Computed values

Formula, Symmetry, System, Theory, Surface formation energy [J m⁻²]
NiPd₃, P6₃/mmc, "(0001) surface, 6.6 Å thin film", r²SCAN, 1.46